First-principles data

We ran HSE06 on r2SCAN geometries on an O atom (bonded to 1 In and 2 Ga; 3.12 Å from the defect) at an O vacancy holding one H (charge +1; as H on metal; the missing O was bonded to 2 In and 2 Zn; nearest metals In at 2.0 Å, Zn at 2.2 Å, In at 2.2 Å, Zn at 2.3 Å and Ga at 3.4 Å) in underdense amorphous InGaZnO4 of density 5.24 g/cm³ (remark: such values missed their lab check; a learned potential made the glass) and found that its quadrupole coupling C_Q of ¹⁷O is 5.24 MHz.